diamond cubic Si in Fd-3m, C on Si's site next to Zn on Si's site, charge -1, spin 1/2, about Cs symmetry, nucleus: Si with 3 Si at 2.33 to 2.37 Å and 1 Zn at 2.51 Å, with the most spin, mean of 2 alike
functional: DFT-HSE06
local spin population from Voronoi analysis: 0.208 electrons
integrated s spin density inside the atomic PAW sphere: 0.016 electrons
integrated p spin density inside the atomic PAW sphere: 0.081 electrons
d contribution to the site's PAW-sphere spin magnetisation: 0.001 electrons

diamond-cubic Ge, single vacancy neighboring a single vacancy, at the measured lattice, charge -2, spin 1, about C2h symmetry, nucleus: Ge with 3 Ge at 2.49 to 2.51 Å, 3.35 Å from the atom with the most spin, mean of 2 alike
functional: DFT-HSE06
remark: the ground state is unsure; probably depends on the cell's size
local spin population from Voronoi analysis: 0.107 electrons
integrated s spin density inside the atomic PAW sphere: 0.034 electrons
integrated p spin density inside the atomic PAW sphere: 0.035 electrons
d contribution to the site's PAW-sphere spin magnetisation: 0.001 electrons

rutile O₂Ti, interstitial hydrogen, charge 0, spin 1/2, about C1 symmetry, nucleus: Ti with 6 O at 1.90 to 2.01 Å, 3.56 Å from the atom with the most spin
functional: PBEsol on HSE06 geometries
local spin population from Voronoi analysis: 0.029 electrons

monoclinic HfO₂ in P2₁/c, interstitial hydrogen neighboring a magnesium dopant on a hafnium site, charge 0, spin 1/2, about C1 symmetry, nucleus: Hf with 7 O at 2.06 to 2.17 Å, 2.06 Å from the atom with the most spin
functional: PBEsol on HSE06 geometries
remark: this charge is never the stable one
local spin population from Voronoi analysis: -0.013 electrons

4H-CSi in P6₃mc, interstitial hydrogen neighboring the silicon vacancy, 4H polytype, charge -2, spin 1/2, on the quasi-cubic site of Si, about C1 symmetry, nucleus: Si with 4 C at 1.83 to 1.90 Å, 1.83 Å from the atom with the most spin, the lower in isotropic coupling's size of 2 such
functional: DFT-HSE06
local spin population from Voronoi analysis: 0.008 electrons
integrated s spin density inside the atomic PAW sphere: -0.004 electrons
integrated p spin density inside the atomic PAW sphere: -0.008 electrons
d contribution to the site's PAW-sphere spin magnetisation: 0.011 electrons

zincblende GeSi, nitrogen dopant on a silicon site, an ordered alloy, charge 0, spin 1/2, about Td symmetry, nucleus: Si with 4 Ge at 2.40 to 2.42 Å, 6.2 Å from the atom with the most spin, mean of 12 alike
functional: DFT-HSE06
local spin population from Voronoi analysis: 0.008 electrons
integrated s spin density inside the atomic PAW sphere: 0.001 electrons
integrated p spin density inside the atomic PAW sphere: 0.002 electrons

alpha-quartz SiO2 in P3221, C on Si's site, charge -1, spin 1/2, about C1 symmetry, nucleus: Si with 4 O at 1.61 to 1.63 Å, 2.63 Å from the atom with the most spin
functional: r²SCAN on HSE06 geometries
remark: this charge is never the stable one
local spin population from Voronoi analysis: 0.005 electrons

m-O₂Zr, interstitial hydrogen neighboring a nitrogen dopant on an oxygen site, charge -1, spin 1/2, on the O site with 3 Zr at a mean 2.09 Å, about C1 symmetry, nucleus: Zr with 6 O at 2.13 to 2.28 Å, 1 N at 2.17 Å and 1 H at 2.41 Å, with the most spin
functional: DD-PBE0 on HSE06 geometries
remark: this charge is never the stable one
local spin population from Voronoi analysis: 0.289 electrons

beta-N₄Si₃ in P6₃/m, interstitial hydrogen neighboring the nitrogen vacancy, charge -1, spin 1/2, on the N site with 3 Si at a mean 1.74 Å, about C1 symmetry, nucleus: Si with 4 N at 1.71 to 1.74 Å, 5.48 Å from the atom with the most spin
functional: r²SCAN on HSE06 geometries
remark: this charge is never the stable one
local spin population from Voronoi analysis: 0.011 electrons

HfO₄Zr in Pc, interstitial hydrogen neighboring interstitial hydrogen, polar orthorhombic phase, Hf and Zr in alternate (001) planes, charge -1, spin 1/2, about C1 symmetry, nucleus: Zr with 7 O at 2.06 to 2.33 Å and 1 H at 2.22 Å, 3.71 Å from the atom with the most spin
functional: r²SCAN on HSE06 geometries
remark: this charge is never the stable one
local spin population from Voronoi analysis: 0.151 electrons

sinoite (N₂OSi₂), interstitial hydrogen neighboring a carbon dopant on a nitrogen site, charge -1, spin 1/2, about C1 symmetry, nucleus: Si with 1 O at 1.64 Å, 3 N at 1.74 to 1.84 Å and 1 H at 1.80 Å, 1.8 Å from the atom with the most spin
functional: DD-PBE0 on HSE06 geometries
remark: this charge is never the stable one
local spin population from Voronoi analysis: 0.056 electrons

hafnon (HfO₄Si), oxygen vacancy neighboring a nitrogen dopant on an oxygen site, charge +2, spin 1/2, about Cs symmetry, nucleus: Si with 3 O at 1.63 Å and 1 N at 1.77 Å, 1.77 Å from the atom with the most spin
functional: DD-PBE0 on HSE06 geometries
local spin population from Voronoi analysis: 0.013 electrons